Cu₂RbCs₃P₂ [Pm] / r2SCAN+D4+SOC / volume: 31.7 Å³/atom
MgHgBeS3 [Imm2], -4.5% biaxial strain in the (001) plane / PET-OMAD-S (machine-learned potential) / energy relative to the unstrained cell: 20.50 meV/atom / mean in-plane stress, positive in tension: -3.779 GPa
ZnCu₂Y₂ [Immm] / PET-MAD-S 1.6 (machine-learned potential) / lowest optical phonon at the zone centre (negative if imaginary): 119.5 cm⁻¹
zinc-blende SiGe [F4̄3m], +3.6% isotropic strain within the (111) plane / r2SCAN / lowest optical phonon at the zone centre (negative if imaginary): 383.5 cm⁻¹ / mean lattice thermal conductivity at 300 K: 91.14 W/(m K) / lattice thermal conductivity across the c axis at 300 K: 88.88 W/(m K) / lattice thermal conductivity along the c axis at 300 K: 95.65 W/(m K) / mean lattice thermal conductivity at 300 K with a single isotope of each element: 134.7 W/(m K)
Si₂STeSe₂ [Cm] / r2SCAN+rVV10 / energy of formation: -0.44 eV/atom
AlGa₃BAs₅ [Imm2] / PET-OMAD-S (machine-learned potential) / shear modulus (Hill average): 43.91 GPa / Young's modulus (Hill average): 110.1 GPa / Poisson's ratio (Hill average): 0.254 / Vickers hardness (empirical estimate): 6.631 GPa / longitudinal speed of sound in a polycrystal: 5.169 km/s / transverse speed of sound in a polycrystal: 2.970 km/s
PF3 [Ama2], at 1 GPa / r2SCAN+D3(BJ)-ATM / volume: 15.6 Å³/atom
RhIr [P4/mmm] / vdW-DF / volume: 14.8 Å³/atom